Compound & Symmetry & Case & Method & Remark & γ$_{surf}$ [J/m^2] & experiment \\
\hline
BaCl$_2$(10$\bar{1}$0) surface & P$\bar{6}$2m, hexagonal & 13.8 Å film & PBEsol & - & 0.28 & - \\
Tl$_2$ZnGeSe$_4$(100) surface & I$\bar{4}$2m, tetragonal & 7.9 Å film & PBEsol & - & 0.19 & - \\
coloradoite (HgTe) & - & (110) surface, 11.8 Å film & LDA & doubtful: it includes the strain energy of another functional's geometry & 0.26 & - \\
TiMo3C2N2 & P-3m1 & (11-20) surface, 4.3 Å film & MACE-MPA-0 (machine-learned potential) & - & 2.30 & - \\
NbC(110) surface & F$\bar{4}$3m, cubic & 5.1 Å film & r²SCAN & doubtful: it includes the strain energy of another functional's geometry & 2.14 & NbC (Fm-3m): mean surface energy 2.35 J/m² \\
TaReSi$_4$(100) surface & C2/m, monoclinic & 15.8 Å film & PBE & - & 1.98 & - \\
TaIrSi$_2$(100) surface & Pmn2$_1$, orthorhombic & 4.1 Å film & PBEsol & doubtful: it includes the strain energy of another functional's geometry & 1.61 & - \\
NiIn$_2$(101) surface & I4/mcm, tetragonal & 8.4 Å film & SevenNet-l3i5 (machine-learned potential) & - & 0.55 & - \\